Calculated properties

With GFN1-xTB (tight binding), we obtain for GaAl6As7 (R3m) a volume of 22.0 Å³ per atom.